{"formula": "bromellite (BeO)", "case": "substitutional carbon impurity at the beryllium site (C_Be), relaxed off-site C, interstitial–vacancy-like configuration, defect charge -2", "xc": "hybrid DFT (HSE06)", "2nd shortest C–O distance, counting neighbors of C and of its unrelaxed position [angstrom]": 2.59, "C–O stretching force constant for the 2nd nearest O atom among the neighbors of C and of its initial site [eV/Å²]": -0.6, "C–O distance for the 3rd nearest O atom among the neighbors of C and of its initial site [angstrom]": 2.98, "k_stretch(C–O) for the 3rd closest O to C among those adjacent to it or to its initial site [eV/Å²]": 0.0, "distance r(C–O) to the 4th nearest O (counting atoms neighbouring C or its site before relaxation) [angstrom]": 3.15, "C–O stretching force constant for the 4th nearest O among the neighbors of C and of its initial site [eV/Å²]": -0.5}